First-principles data

compound  system  theory  remark  result
fluorine-terminated m-HfO2(-111) with a F surface density of 18.3 nm⁻²  reaction Hf* + CH3CN(g) → Hf(CH3CN)* at a top Hf atom (originally bonded to 6 F; already out on the surface, 6.3 Å from its lattice site), rebuilt surface structure, A_cell = 1.31 nm²  HSE06-D3(BJ)//r2SCAN+rVV10  not checked against measurements; the surface has many rebuilt forms, and lower ones may exist; the surface is metastable, as it has a lower form  reaction energy of the ligand's uptake -1.15 eV
α-cristobalite SiO2(101) with 4.9 single silanols per nm²  band of the Si-O stretch of O bonded to Si and W (mixed with the W-O stretch of O bonded to Si and W; one mode per cell) at the reacting site after the step O-SiMe3* + WF6 → O-WF5* + SiMe3F (earlier: SiMe3(NMe2) binds at O-H and loses NMe2 as HNMe2), 1.6 nm² cell  r2SCAN+rVV10  such values missed their lab check in r2SCAN+rVV10; the product may have lower forms  harmonic wavenumber 1035 cm-1; harmonic wavenumber with D in place of H 1033 cm-1